Simulation summary

nitrogen vacancy near the Si3N4/GaN(1-100) interface, 3.4 Å into the GaN from interface 2, site bonded to 4 Ga
functional: HSE06 hybrid DFT
remark: one site in one model
net spin moment (charge state 0): 1 μB
shortest distance across the vacancy, Ga-Ga (charge state 0): 2.93 Å
largest Hirshfeld spin of one atom, on Ga (charge state 0): 0.17 μB

α-cristobalite SiO2(101) with 4.9 NH2 per nm², etch step (*O)3Si(OH) + H2O(g) → (*O)2Si(OH)2 + *OH (H2O breaking the Si-O back bond), computational cell spanning 1.63 nm² in the surface plane
functional: r2SCAN+rVV10
remark: the surface is metastable, as it has a lower form; charges from the smooth valence density
Bader charge of the reacting Si atom at the transition state: 3.24 e
Bader charge of the reacting H atom at the transition state: 0.64 e

amorphous indium-zinc oxide (1:3 In:Zn), O atom (of a hydroxyl; neighbours Zn at 1.94 Å (which has 4 O), In at 2.07 Å (6 O); H at 1.001 Å; 1.0 Å from the defect) at interstitial H (charge +1; as a hydroxyl; nearest metals Zn at 2.4 Å, Zn at 2.5 Å, In at 2.6 Å, In at 2.9 Å and Zn at 2.9 Å), 1 eV broadening applied, energy calibrant: measured ZnO peak
functional: r2SCAN with half a core hole
remark: such values missed their lab check; a learned potential made the glass; includes a lasting rearrangement of the glass
onset of the O K-edge absorption (where the cross-section reaches 0.25 Mb): 533.19 eV
centroid of the O K-edge absorption (over 528 to 548 eV): 540.22 eV
peak energy of the O K-edge absorption (the only peak): 541.2 eV

CH3CH2I* → C2H5* + I* on Ir(111) already carrying 11.6 × 10¹⁴ F adatoms/cm², 1.03 nm² of surface per periodic cell
functional: rev-vdW-DF2
C-I distance in the transition state (breaking bond): 3.17 Å
magnitude of the transition state's imaginary frequency (rigid slab): 127 cm-1
net Bader charge on the adsorbate in the transition state: 0.83 e
zero-point correction to the forward barrier: -0.09 eV